| Compound | System | Theory | Remark | Ga 2p core-level binding energy shift relative to the Ga average in the defect-free film [eV] |
|---|---|---|---|---|
| low-density a-InGaZnO4 (ρ = 4.75 g/cm³) | Ga atom (neighbours O at 1.81, 1.85 and 1.87 Å; H at 1.62 Å; nearest metal Zn at 2.71 Å; 1.62 Å from the defect) at an O vacancy holding two H (charge +2; as one H on metal and a hydroxyl; the missing O was bonded to 2 In and 1 Ga; nearest metals Ga at 1.7 Å, In at 2.0 Å, In at 2.3 Å, In at 3.6 Å and Zn at 4.6 Å) | HSE06 ΔSCF on r2SCAN geometries | not checked against measurements; a learned potential made the glass; without the cell's charged background, about 0.2 eV higher per unit of positive charge | 0.10 |